Simulation summary

At the r2SCAN-D4//PBE0-D3(BJ) level, the gas-phase reaction SnMe3(OiPr) → SnHMe3 + Me2CO (remark: not checked against measurements) shows a reaction enthalpy at 298 K of 81.6 kJ mol⁻¹.
According to ωB97M-V//ωB97X-D3(BJ), the gas-phase oxidative-addition pathway from Pt(PF3)3 + SiH4 to PtH(SiH3)(PF3)3 (remark: this method missed its lab check on transition metals' reaction enthalpies) has an enthalpy of reaction at 298 K of -45.8 kJ mol⁻¹, a Gibbs free energy of the products relative to the reactants at 100 °C and 1 bar of 14.2 kJ mol⁻¹, a Gibbs free energy of the products relative to the reactants at 200 °C and 1 bar of 30.3 kJ mol⁻¹, a Gibbs free energy of the products relative to the reactants at 300 °C and 1 bar of 46.2 kJ mol⁻¹ and a Gibbs free energy of the products relative to the reactants at 400 °C and 1 bar of 62.0 kJ mol⁻¹.
At the r2SCAN-D4//ωB97X-D3(BJ) level, the gas-phase protolysis SiH2Cl2 + HCOOH → SiH2ClOCHO + HCl shows an enthalpy of reaction at 298 K of 6.9 kJ mol⁻¹.
According to r2SCAN-D4//PBE0-D3(BJ), the gas-phase reaction SnMe(NMe2)3 + NH3 → SnMe(NH2)(NMe2)2 + HNMe2 (remark: not checked against measurements) has a reaction enthalpy at 298 K of 0.8 kJ mol⁻¹.
According to CCSD(T)//PBE0-D3(BJ), the gas-phase reaction WOCl → WCl + O (remark: not checked against measurements) has a reaction enthalpy at 298 K of 733.7 kJ mol⁻¹.
According to ωB97M-V//ωB97X-D3(BJ), the gas-phase ligand exchange TiCpCl3 + AlH3 → TiHCpCl2 + AlH2Cl (remark: not checked against measurements) has an enthalpy of reaction at 298 K of -21.7 kJ mol⁻¹, a Gibbs free energy of the products relative to the reactants at 100 °C and 1 bar of -23.6 kJ mol⁻¹, a Gibbs free energy of the products relative to the reactants at 200 °C and 1 bar of -24.1 kJ mol⁻¹, a Gibbs free energy of the products relative to the reactants at 300 °C and 1 bar of -24.5 kJ mol⁻¹ and a Gibbs free energy of the products relative to the reactants at 400 °C and 1 bar of -25.0 kJ mol⁻¹.
At the r2SCAN-D4//PBE0-D3(BJ) level, the gas-phase reaction CH2NCCH → CHCNCH + H shows a reaction enthalpy at 298 K of 396.3 kJ mol⁻¹.
At the ωB97M(2)//PBE0-D3(BJ) level, the gas-phase reaction GeH3(iBu) → GeH2 + isobutane (remark: not checked against measurements) shows a reaction enthalpy at 298 K of 135.5 kJ mol⁻¹.
At the PW6B95-D3(BJ)//ωB97X-D3(BJ) level, the gas-phase reaction MoF5 + HCl → MoClF4 + HF (remark: the same calculation in ωB97M-V missed its lab check on transition metals' reaction enthalpies) shows an enthalpy of reaction at 298 K of -6.1 kJ mol⁻¹.
At the PBE0-D3(BJ) level, the gas-phase reaction Nb(CH3)3Cl2 → Nb(CH2)(CH3)Cl2 + CH4 (remark: not checked against measurements) shows a reaction enthalpy at 298 K of 40.8 kJ mol⁻¹ and a reaction entropy change, ΔSr, at 298 K and 1 bar of 156 J/(mol K).
At the ωB97M(2)//PBE0-D3(BJ) level, the gas-phase reaction CH3CH(CH3)NCHCHO → CH3CHCH2 + NHCHCHO (remark: not checked against measurements) shows a reaction enthalpy at 298 K of 99.8 kJ mol⁻¹.
At the PBE0-D3(BJ)//ωB97X-D3(BJ) level, the gas-phase reaction Al(CH3CH(CH3)O)(CH3)2 + cyclo[NHSiH2NHSiH2] → Al(cyclo[NSiH2NHSiH2])(CH3)2 + CH3CH(CH3)OH (second reactant: a molecular model of a silazane ring of two Si; surface modeled: silicon nitride) (remark: not checked against measurements; a structure keeps a stray imaginary mode) shows an enthalpy of reaction at 298 K of 19.7 kJ mol⁻¹.
At the RPBE//PBE0-D3(BJ) level, the gas-phase reaction MoO2Cl → MoO2 + Cl shows a reaction enthalpy at 298 K of 425.1 kJ mol⁻¹.
According to r2SCAN-D4//PBE0-D3(BJ), the gas-phase reaction VO(OiPr)3 → VO(OH)(OiPr)2 + propene (remark: not checked against measurements) has a reaction enthalpy at 298 K of 79.9 kJ mol⁻¹.
At the PBE0-D3(BJ) level, the gas-phase reaction CH3C(CH3)2CH3 → CH3C(CH2)(CH3)CH3 + H (remark: not checked against measurements) shows a reaction enthalpy at 298 K of 413.7 kJ mol⁻¹ and a reaction entropy change, ΔSr, at 298 K and 1 bar of 149 J/(mol K).
At the ωB97M-V//ωB97X-D3(BJ) level, the gas-phase reaction Si(CH3)2(N(CH3)2)2 + Si(O)(OSiH3)3 → Si(CH3)2(N(CH3)2)(N(CH2)(CH3)) + Si(OH)(OSiH3)3 (second reactant: a molecular model of a non-bridging oxygen, which is an Si-O radical; surface modeled: silica) (remark: not checked against measurements) shows an enthalpy of reaction at 298 K of -130.3 kJ mol⁻¹, a Gibbs free energy of the products relative to the reactants at 100 °C and 1 bar of -132.0 kJ mol⁻¹, a Gibbs free energy of the products relative to the reactants at 200 °C and 1 bar of -133.3 kJ mol⁻¹, a Gibbs free energy of the products relative to the reactants at 300 °C and 1 bar of -134.9 kJ mol⁻¹ and a Gibbs free energy of the products relative to the reactants at 400 °C and 1 bar of -136.7 kJ mol⁻¹.
According to CCSD(T)//PBE0-D3(BJ), the gas-phase reaction Si(OMe)3(StBu) → Si(OMe)3(SH) + Me2C=CH2 (remark: not checked against measurements) has a reaction enthalpy at 298 K of 75.5 kJ mol⁻¹.
At the r2SCAN-D4//ωB97X-D3(BJ) level, the gas-phase reaction HfI4 + Si(OH)2(OSiH3)2 → Hf(OSi(OH)(OSiH3)2)I3 + HI (second reactant: a molecular model of a geminal silanol; surface modeled: silica) (remark: not checked against measurements; the new group bends back onto the metal, which a surface may not allow) shows an enthalpy of reaction at 298 K of -26.9 kJ mol⁻¹.
At the CCSD(T)//PBE0-D3(BJ) level, the gas-phase reaction Al(CH3)BrCl → Al(CH3)Br + Cl (remark: not checked against measurements) shows a reaction enthalpy at 298 K of 490.7 kJ mol⁻¹.
At the PW6B95-D3(BJ)//ωB97X-D3(BJ) level, the gas-phase reaction Hf(CH3O)(MeCp)2(CH3) + Si(NH2)4 → Hf(NHSi(NH2)3)(MeCp)2(CH3) + CH3OH (second reactant: a molecular model of an amino group; surface modeled: silicon nitride) (remark: not checked against measurements) shows an enthalpy of reaction at 298 K of 54.9 kJ mol⁻¹.
At the ωB97M-V//PBE0-D3(BJ) level, the gas-phase reaction NiHI → Ni + HI (remark: not checked against measurements; spin-orbit coupling is treated only roughly; a ground state's spin is unsure) shows a reaction enthalpy at 298 K of 185.8 kJ mol⁻¹, a Gibbs free energy of reaction at 298 K and 1 bar of 158 kJ mol⁻¹, a Gibbs free energy of reaction at 500 K and 1 bar of 138 kJ mol⁻¹ and a Gibbs free energy of reaction at 700 K and 1 bar of 119 kJ mol⁻¹.
According to CCSD(T)//PBE0-D3(BJ), the gas-phase reaction GaCl2(NHiPr) → GaCl2(NH2) + propene (remark: not checked against measurements) has a reaction enthalpy at 298 K of 67.9 kJ mol⁻¹.
At the ωB97M-V//PBE0-D3(BJ) level, the gas-phase reaction Rh(iPr-amd)(cod) + H2 → RhH(cod) + HiPr-amd (cod: 1,5-cyclooctadiene, iPr-amd: N,N'-diisopropylacetamidinato) (remark: not checked against measurements) shows a reaction enthalpy at 298 K of 134.0 kJ mol⁻¹, a Gibbs free energy of reaction at 298 K and 1 bar of 107 kJ mol⁻¹, a Gibbs free energy of reaction at 500 K and 1 bar of 86 kJ mol⁻¹ and a Gibbs free energy of reaction at 700 K and 1 bar of 67 kJ mol⁻¹.
According to PBE0-D3(BJ)//ωB97X-D3(BJ), the gas-phase ligand exchange Cu(iPr-amd) + AlCl3 → CuCl + Al(iPr-amd)Cl2 (iPr-amd: N,N'-diisopropylacetamidinate) (remark: not checked against measurements) has an enthalpy of reaction at 298 K of -150.3 kJ mol⁻¹.
At the r2SCAN-D4//ωB97X-D3(BJ) level, the gas-phase protolysis MoO2Br2 + CH3CH(CH3)OH → MoO2(CH3CH(CH3)O)Br + HBr (remark: the same calculation in ωB97M-V missed its lab check on transition metals' reaction enthalpies) shows an enthalpy of reaction at 298 K of -2.3 kJ mol⁻¹.
According to CCSD(T)//PBE0-D3(BJ), the gas-phase reaction Al(C2H5)2(EtCp) → Al(EtCp) + CH3CH2CH2CH3 (remark: not checked against measurements) has a reaction enthalpy at 298 K of 15.3 kJ mol⁻¹.
According to r2SCAN-D4//ωB97X-D3(BJ), the gas-phase reaction MoO2Br2 + SiH(OSiH3)3 → MoH(O)(OSi(OSiH3)3)Br2 (second reactant: a molecular model of a hydride; surface modeled: silica) (remark: not checked against measurements) has an enthalpy of reaction at 298 K of -79.1 kJ mol⁻¹.
At the ωB97M-V//ωB97X-D3(BJ) level, the gas-phase protolysis Ru(C2H5)Cp(CO)2 + CH3OH → Ru(C2H5)(CH3O)(CO)2 + CpH (remark: this method missed its lab check on transition metals' reaction enthalpies) shows an enthalpy of reaction at 298 K of 180.4 kJ mol⁻¹, a Gibbs free energy of the products relative to the reactants at 100 °C and 1 bar of 172.3 kJ mol⁻¹, a Gibbs free energy of the products relative to the reactants at 200 °C and 1 bar of 170.3 kJ mol⁻¹, a Gibbs free energy of the products relative to the reactants at 300 °C and 1 bar of 168.4 kJ mol⁻¹ and a Gibbs free energy of the products relative to the reactants at 400 °C and 1 bar of 166.5 kJ mol⁻¹.
According to ωB97M(2)//PBE0-D3(BJ), the gas-phase reaction Al(N(CH3)2)2(MeCp) → Al(cyclo[C(CH2)CHCHCHCH])(N(CH3)2) + HN(CH3)2 (remark: not checked against measurements) has a reaction enthalpy at 298 K of 226.7 kJ mol⁻¹.
At the ωB97M-V//ωB97X-D3(BJ) level, the gas-phase abstraction Cu(iPr-amd) + OH → Cu(CH3CH(CH3)NC(CH2)NCH(CH3)CH3) + H2O (iPr-amd: N,N'-diisopropylacetamidinate) (remark: this method missed its lab check on transition metals' reaction enthalpies) shows an enthalpy of reaction at 298 K of -85.2 kJ mol⁻¹, a Gibbs free energy of the products relative to the reactants at 100 °C and 1 bar of -85.3 kJ mol⁻¹, a Gibbs free energy of the products relative to the reactants at 200 °C and 1 bar of -85.5 kJ mol⁻¹, a Gibbs free energy of the products relative to the reactants at 300 °C and 1 bar of -85.7 kJ mol⁻¹ and a Gibbs free energy of the products relative to the reactants at 400 °C and 1 bar of -86.0 kJ mol⁻¹.
According to optB88-vdW//PBE0-D3(BJ), the gas-phase reaction CoI2 → Co + I2 (remark: not checked against measurements; spin-orbit coupling is treated only roughly) has a reaction enthalpy at 298 K of 385.9 kJ mol⁻¹.
According to r2SCAN-D4//PBE0-D3(BJ), the gas-phase reaction SiHMe(OEt)2 + NH3 → SiH(NH2)(OEt)2 + CH4 has a reaction enthalpy at 298 K of -68.3 kJ mol⁻¹.